With r2SCAN+rVV10, we obtain for CuAuF5 in C2/c a ΔE_f of -1.42 eV/atom.

With r2SCAN+rVV10, we obtain for La₂GdSb₃ in P3̄m1 a ΔE_f of -1.46 eV/atom.

With r2SCAN meta-GGA, we obtain for CaLaSn₂ in Amm2 a ΔE_f of -0.82 eV/atom.

Calculations on La₄FeOS₆ in P6₃mc with r2SCAN meta-GGA yield a ΔE_f of -2.36 eV/atom.

Calculations on WMo₂Cr in P4/mmm with r2SCAN meta-GGA yield a ΔE_f of 0.12 eV/atom.

Calculations on ZnNiRhO4 in Imma with r2SCAN+U yield a ΔE_f of -1.29 eV/atom.

With r2SCAN meta-GGA, we obtain for Fe3Se8 in R-3 a ΔE_f of -0.20 eV/atom.

With r2SCAN meta-GGA, we obtain for ScPt3Zn2 in P4/mmm a ΔE_f of -0.85 eV/atom.

With r2SCAN meta-GGA, we obtain for TiCuAuZn in F4̄3m a ΔE_f of -0.28 eV/atom.

With r2SCAN meta-GGA, we obtain for Ag₂SiAs₂ in I4̄2d a ΔE_f of -0.01 eV/atom.

Calculations on NaBaAlF₆ in Pna2₁ with r2SCAN meta-GGA yield a ΔE_f of -3.84 eV/atom.

With r2SCAN meta-GGA, we obtain for Ba₂Au₂Zn₃ in C2/m a ΔE_f of -0.45 eV/atom.

With r2SCAN meta-GGA, we obtain for ScNbCoRu in P4mm a ΔE_f of -0.39 eV/atom.

Calculations on Mg₄Pd₂CuAu in R3̄m with r2SCAN meta-GGA yield a ΔE_f of -0.53 eV/atom.

With r2SCAN meta-GGA, we obtain for Y₂Mo₃O₁₂ in P4̄2₁m a ΔE_f of -2.72 eV/atom.

Calculations on Ba7PdAu4 in Cm with r2SCAN meta-GGA yield a ΔE_f of -0.63 eV/atom.